crystal, case, method, remark, result
substitutional Sn on the Ti site in amorphous TiB₂, averaged over the different sites, RPBE on r²SCAN geometries, not checked against measurements; a learned potential made the glass; some hops differ from the host atom's; sites were chosen for an easy hop of the host's atom, binding energy to a neighbouring Ti vacancy (positive if they attract) 0.45 eV
F at the coincidence-site-lattice (CSL) interface of Cu(111) and trigonal Ta₂N(0001) with Ta termination, "substituting on the most open Cu site, one solute atom per 0.72 nm², matched at 13:9 surface cells, rotated by 13.9°, Ta₂N strained by -1.2% and -1.2%", r2SCAN, "not checked against measurements; an idealized interface, with no sites tried inside the Ta2N; the solute relaxes over 1 Å off that site", segregation energy from a substitutional site in bulk Cu (negative if bound) -0.79 eV